Calculated properties

Crystal	Symmetry	Case	Method	Remark	Result
Mn2Fe2Pd5PtNi6	Fmmm	-	SOGGA11	-	electronic density of states near the Fermi level (within about 0.4 eV) 0.850 states/eV per atom; spin polarization ratio near the Fermi energy -21.58 %; maximum spin magnetic moment on a single atom 3.510 μB
PtCa$_2$Si	R3m	point defect Va$_{Si}^{0}$, 28-atom host supercell	r²SCAN	-	mean outward relaxation of the nearest neighbours around the defect 0.182 Å; max. displacement of host atoms 0.183 Å
HgRbF$_2$Br (010)	P2$_1$/m	film thickness 4.8 Å	r2SCAN+D3(BJ)-ATM	-	conduction band minimum below the vacuum level 3.11 eV
Zn$_4$LaMg$_2$ (100)	I4/mmm	film thickness 10.4 Å	HISS+SOC	doubtful	electronic density of states near the Fermi level (within about 0.2 eV) 0.364 states/eV per atom
Al$_9$Rh$_5$Cu	R3	-	r²SCAN	-	computed VBM–CBM gap 0.00 eV
Ga$_5$VTi$_4$ (110)	P4/mmm	film thickness 3.9 Å	HSE	-	net spin moment 0.61 Bohr magnetons per atom
PdNi2Sn4	C2/m	(001) surface, 15.2 Å film	r²SCAN	-	electronic density of states near the Fermi level (within about 0.2 eV) 0.541 states/eV per atom
InPd	Pm$\bar{3}$m	point defect Al$_{Pd}$, 1 out of 16	HSE	-	electronic density of states near the Fermi level (within about 0.4 eV) 0.265 states/eV per atom